| Formula | Symmetry | System | Method | Remark | Mg acceptor binding energy measured from the VBM [eV] | Energy separation between the deepest defect level and the nearest band edge [eV] |
|---|---|---|---|---|---|---|
| monoclinic Be2AlSbTe2 | Cc | magnesium on the aluminum site (Mg_Al) | a hydrogen-like model (on r2SCAN+rVV10's band mass) | a hydrogen-like estimate | 0.05 | 0.05 |